[GGA-PBE] Pd₂GeSi [P2₁]: density of electronic states g(E) within roughly 0.2 eV on either side of the Fermi level = 0.296 states/eV per atom